Computed values

## ordered CuIn0.5Ga0.5S2 (I-42m), substitutional Hg impurity at the Cu site, substitution level 1/8
mBEEF results
remark: doubtful: it includes the strain energy of another functional's geometry
substitution energy E_sub: 1.83 eV

## indium gallium aluminum arsenide In3Ga2AlAs6 (Pmm2), substitutional Si impurity at the Ga site, substitution level 1/4
HSE06 results
remark: doubtful: the cell isn't fully relaxed
substitution energy E_sub: 1.68 eV

## yttrium silicide Y3Si2 (P4/mbm), substitutional Gd impurity at the Y site (4-fold site), substitution level 1/18
PBEsol results
substitution energy E_sub: 0.15 eV

## HfPtGa intermetallic (P-62c), substitutional In impurity at the Ga site, substitution level 1/12
r2SCAN+SOC results
remark: doubtful: it includes the strain energy of another functional's geometry
substitution energy E_sub: 0.62 eV

## iridium bismuth selenide IrBiSe (P2_13), substitutional Pb impurity at the Bi site, substitution level 1/8
vdW-DF-cx results
remark: doubtful: it includes the strain energy of another functional's geometry
substitution energy E_sub: 0.64 eV

## HgZn2SSe2 (Pm), substitutional Ga impurity at the Zn site (site 2 of 4), substitution level 1/8
PET-MAD-S 1.6 (machine-learned potential) results
substitution energy E_sub: 0.63 eV

## BSF (P2_1/m), substitutional Br impurity at the S site, substitution level 1/16
r2SCAN+D3(BJ) results
remark: doubtful
substitution energy E_sub: 2.19 eV

## Y5Sn3 intermetallic (P6_3/mcm), substitutional As impurity at the Sn site, substitution level 1/12
BEEF-vdW results
remark: doubtful: it includes the strain energy of another functional's geometry
substitution energy E_sub: -0.82 eV

## Sc8As3SeS4 (R-3m), substitutional Te impurity at the S site (site 1 of 2), substitution level 1/8
PBEsol results
substitution energy E_sub: 2.29 eV

## CrHg5O6 (C2/c), Al substituting for Hg (site 1 of 3), 1 in 10
HSE06 results
remark: doubtful: it includes the strain energy of another functional's geometry
substitution energy E_sub: -5.38 eV

## PbFCl-type europium oxide chloride, substitutional H impurity at the O site, substitution level 1/8
HSE06 results
remark: doubtful: the run may have ended in a false, metastable or unconverged electronic or spin state
substitution energy E_sub: 3.32 eV

## scandium carbide Sc5C (R-3m), substitutional O impurity at the C site, substitution level 1/4
r2SCAN+D3(BJ)-ATM results
substitution energy E_sub: -5.12 eV

## hafnium tantalum niobium carbide Hf3Ta4NbC8 (P2/m), substitutional B impurity at the C site (next to 3 Hf, 1 Nb and 2 Ta), substitution level 1/16
HSE06 results
remark: doubtful: it includes the strain energy of another functional's geometry
substitution energy E_sub: 0.50 eV

## Ca6As3O2 (Fmmm), substitutional Sb impurity at the As site (8-fold site), substitution level 1/9
PBEsol results
substitution energy E_sub: 0.68 eV

## Ag2CdSiS2Se2 (C2), substitutional Mg impurity at the Ag site, substitution level 1/8
r2SCAN+D3(BJ)-ATM results
substitution energy E_sub: -1.03 eV

## ordered ZnS0.2Te0.8 (Cm), substitutional P impurity at the Te site (site 2 of 2), substitution level 1/12
WC results
remark: doubtful: it includes the strain energy of another functional's geometry
substitution energy E_sub: 0.85 eV

## zirconium tantalum iridium silicide ZrTaIr2Si2 (P2_1/m), substitutional Al impurity at the Si site (9-fold site), substitution level 1/8
r2SCAN+D3(BJ)-ATM+SOC results
remark: doubtful: it includes the strain energy of another functional's geometry
substitution energy E_sub: 0.81 eV

## niobium tungsten molybdenum carbide NbW3Mo2C3 (P3m1), substitutional vanadium impurity at the Nb site, substitution level 1/4
MACE-MPA-0 (machine-learned potential) results
substitution energy E_sub: -0.05 eV

## Ru2CoAl3 intermetallic (P-3m1), substitutional Ni impurity at the Ru site, substitution level 1/12
HSE06 results
substitution energy E_sub: -0.29 eV

## rocksalt cadmium monosulfide, substitutional As impurity at the Cd site, substitution level 1/27
rev-vdW-DF2 results
remark: doubtful: it includes the strain energy of another functional's geometry
substitution energy E_sub: 0.86 eV

## Ag2CO3 (disilver carbonate) (P2_1/m), substitutional Zr impurity at the Ag site, substitution level 1/12
HSE06 results
remark: doubtful: it includes the strain energy of another functional's geometry
substitution energy E_sub: -3.05 eV

## thortveitite-type Sc2Ge2O7 (C2/m), V substituting for Ge, 1 in 6
optB88-vdW results
remark: doubtful: it includes the strain energy of another functional's geometry
substitution energy E_sub: -2.87 eV

## platinum silver selenide Pt2AgSe4 (P2/m), substitutional Br impurity at the Se site (next to 1 Ag and 3 Pt), substitution level 1/16
r2SCAN results
substitution energy E_sub: 0.82 eV

## Sn3PtS7Te (R3m), Al substituting for Sn, 1 in 6
r2SCAN results
substitution energy E_sub: -1.00 eV

## ZrCu5 (P6/mmm), Hf substituting for Zr, 1 in 6
r2SCAN results
substitution energy E_sub: 0.19 eV

## niobium tungsten molybdenum sulfide NbWMoS6 (P3m1), substitutional Sb impurity at the S site (site 1 of 6), substitution level 1/24
HSE06+D3(BJ) results
substitution energy E_sub: 2.06 eV

## Pt3Pd7 intermetallic (P-1), substitutional Ag impurity at the Pd site (site 1 of 4), substitution level 1/21
r2SCAN results
substitution energy E_sub: 0.02 eV

## HfTiS2Se2 (C2/m), N substituting for S, 1 in 12
optB88-vdW results
remark: doubtful: it includes the strain energy of another functional's geometry
substitution energy E_sub: 0.85 eV

## SnSb2Te4 (R-3m), substitutional Na impurity at the Sb site, substitution level 1/8
LDA results
remark: doubtful: it includes the strain energy of another functional's geometry
substitution energy E_sub: -0.89 eV

## Mg2SiO4 (P-3m1), Zr substituting for Mg (site 1 of 2), 1 in 8
PBEsol results
substitution energy E_sub: 2.30 eV

## magnesium palladium oxide MgPd3O6 (Cmmm), substitutional Na impurity at the Mg site, substitution level 1/4
r2SCAN+D3(BJ)-ATM results
substitution energy E_sub: 3.42 eV

## Mg2HfGa5 intermetallic (C2/m), substitutional Si impurity at the Ga site (next to 8 Ga and 4 Hf), substitution level 1/20
r2SCAN results
remark: doubtful
substitution energy E_sub: 0.37 eV